First-principles data

Q: What does r²SCAN give for NaLuTi2O6 (Pmc2_1, #26)?
A: The average volume per atom is 11 Å3/atom.

Q: What does HSE give for Hg8Cd7SbO16 (C2/m, #12)?
A: The D_calc is 8.68 g/cm^3 and the decomposition energy (negative if stable) is 68 meV per atom.

Q: What does r2SCANh give for Sr8Bi11SbO38 (P2, #3)?
A: The computed band-gap energy is 1.6 eV.

Q: What does r²SCAN give for a neutral N vacancy in Hf4Sn2CN (P-3m1) (N-rich)?
A: The formation energy is 3.4 eV.